We ran PBEsol+DMFT on FePt4Pd4 (I4/mmm) (on the lattice of FePt4Ni4) and found that its maximum PM-phase persistent d-shell moment is 2.779 μ_B and its max. d-shell μ_inst is 2.940 μ_B.
When Ti3Sn (Pm-3m, #221) (-1.2% biaxial strain in the (110) plane) is calculated with PBEsol+DMFT, the maximum PM-phase persistent d-shell moment is 0.363 μ_B, the max. d-shell μ_inst is 1.699 μ_B and the quasiparticle mass renormalization is 1.335.
When Co2B (Fddd, #70) is calculated with PBEsol+DMFT, the maximum PM-phase persistent d-shell moment is 0.464 μ_B, the max. d-shell μ_inst is 1.498 μ_B and the quasiparticle mass renormalization is 1.780.
When Ru2Al3 (I4/mmm) is calculated with PBEsol+DMFT, the maximum PM-phase persistent d-shell moment is 0.044 μ_B, the max. d-shell μ_inst is 1.365 μ_B and the quasiparticle mass renormalization is 1.081.
We ran PBEsol+DMFT on Zr4NbN4 (I4/m, #87) and found that its maximum PM-phase persistent d-shell moment is 0.142 μ_B, its max. d-shell μ_inst is 1.664 μ_B and its quasiparticle mass renormalization is 1.052.
We ran PBEsol+DMFT on Ru2NiAl2 (I4mm, #107) and found that its maximum PM-phase persistent d-shell moment is 0.278 μ_B, its max. d-shell μ_inst is 1.500 μ_B and its quasiparticle mass renormalization is 1.358.
When Ni2In3 (P-3m1) is calculated with PBEsol+DMFT, the maximum PM-phase persistent d-shell moment is 0.031 μ_B, the max. d-shell μ_inst is 0.953 μ_B and the quasiparticle mass renormalization is 1.215.
When Sb4MnSe8 (R-3m, #166) (+2.4% biaxial strain in the (0001) plane, other dimensions held) is calculated with PBEsol+DMFT, the maximum PM-phase persistent d-shell moment is 4.156 μ_B and the max. d-shell μ_inst is 4.236 μ_B.
We ran PBEsol+DMFT on BaNiGe3 (I4mm, #107) (on the lattice of BaPtGe3) and found that its maximum PM-phase persistent d-shell moment is 0.057 μ_B, its max. d-shell μ_inst is 0.989 μ_B and its quasiparticle mass renormalization is 1.127.
When CoNiAgCu (Pmm2, #25) is calculated with PBEsol+DMFT, the maximum PM-phase persistent d-shell moment is 1.449 μ_B, the max. d-shell μ_inst is 1.790 μ_B and the quasiparticle mass renormalization is 4.690.
When CoIr2Si4 (C2/m, #12) (on the lattice of CoIr2Ge4) is calculated with PBEsol+DMFT, the maximum PM-phase persistent d-shell moment is 0.296 μ_B, the max. d-shell μ_inst is 1.385 μ_B and the quasiparticle mass renormalization is 1.385.
When Ti2FeCoNi2GaAl (Pmm2, #25) is calculated with PBEsol+DMFT, the maximum PM-phase persistent d-shell moment is 0.577 μ_B, the max. d-shell μ_inst is 1.770 μ_B and the quasiparticle mass renormalization is 1.598.
We ran PBEsol+DMFT on NiVO4 (C2/m, #12) (+1.5% uniaxial strain along [010]) and found that its maximum PM-phase persistent d-shell moment is 0.834 μ_B, its max. d-shell μ_inst is 1.448 μ_B and its quasiparticle mass renormalization is 2.846.
When TaNi3 (Pm-3m, #221) is calculated with PBEsol+DMFT, the maximum PM-phase persistent d-shell moment is 0.103 μ_B, the max. d-shell μ_inst is 1.050 μ_B and the quasiparticle mass renormalization is 1.178.
When W6PtNi (P4/mmm) is calculated with PBEsol+DMFT, the maximum PM-phase persistent d-shell moment is 0.071 μ_B, the max. d-shell μ_inst is 1.064 μ_B and the quasiparticle mass renormalization is 1.050.
When MoCu3S4 (P-43m) is calculated with PBEsol+DMFT, the maximum PM-phase persistent d-shell moment is 0.669 μ_B, the max. d-shell μ_inst is 1.808 μ_B and the quasiparticle mass renormalization is 1.409.
We ran PBEsol+DMFT on TiCo5 (F-43m, #216) and found that its maximum PM-phase persistent d-shell moment is 1.381 μ_B, its max. d-shell μ_inst is 1.780 μ_B and its quasiparticle mass renormalization is 2.756.
When PdPt2AgO6 (Cmmm) (+0.8% biaxial strain in the (001) plane) is calculated with PBEsol+DMFT, the maximum PM-phase persistent d-shell moment is 0.003 μ_B, the max. d-shell μ_inst is 0.844 μ_B and the quasiparticle mass renormalization is 1.000.
When RuO2 (P42/mnm) (+4.5% shear strain between [100] and [001]) is calculated with PBEsol+DMFT, the maximum PM-phase persistent d-shell moment is 0.684 μ_B, the max. d-shell μ_inst is 1.674 μ_B and the quasiparticle mass renormalization is 1.698.
We ran PBEsol+DMFT on CuAuNiSn2 (P3m1) and found that its maximum PM-phase persistent d-shell moment is 0.040 μ_B, its max. d-shell μ_inst is 0.938 μ_B and its quasiparticle mass renormalization is 1.104.
We ran PBEsol+DMFT on Ta4Fe5Ge (P4/mmm) (on the lattice of V4Fe5Ge) and found that its maximum PM-phase persistent d-shell moment is 0.758 μ_B, its max. d-shell μ_inst is 1.793 μ_B and its quasiparticle mass renormalization is 1.924.
When LiMn3C (Pm-3m, #221) is calculated with PBEsol+DMFT, the maximum PM-phase persistent d-shell moment is 2.132 μ_B and the max. d-shell μ_inst is 2.756 μ_B.
We ran PBEsol+DMFT on CoPt5Zn4 (P4/mmm) (+1% biaxial strain in the (001) plane, other dimensions held) and found that its maximum PM-phase persistent d-shell moment is 1.881 μ_B and its max. d-shell μ_inst is 2.007 μ_B.
When Ti2Pt6B (Fm-3m, #225) (on the lattice of Ti2Co6B) is calculated with PBEsol+DMFT, the maximum PM-phase persistent d-shell moment is 0.374 μ_B, the max. d-shell μ_inst is 1.659 μ_B and the quasiparticle mass renormalization is 1.235.